At the r2SCAN level, a (105) slab of Ni2Pd2Cu (space group I4/mmm) shows a surface energy of 1.65 J/m2.
According to r2SCAN, CoB (cobalt monoboride) (space group Pnma) has a bulk modulus of 327 GPa.
At the r2SCAN level, La5V14Al12 (space group P-4m2) shows a net magnetic moment of 0.00 μB/atom.
At the r2SCANh level, SbI2Cl (space group P-1) shows a calculated band gap of 3.25 eV.
According to r2SCAN, ErFe3N4 (space group P21) has a formation energy of -0.55 eV/atom.
At the r2SCAN level, BaCO3 (space group Cmcm) shows a shear modulus of 19 GPa and a Young's modulus of 51 GPa.
According to r2SCAN+rVV10, NbAs3O3 (space group P21) (no spin) has a density of 5.06 g/cm³, a cohesive energy of 5.03 eV/atom and a states at Fermi level of 0.017 per eV per atom.
At the PBEsol level, the (211) surface of Heusler Pd2TiSn (space group Fm-3m) shows a surface energy of 1.55 J/m2.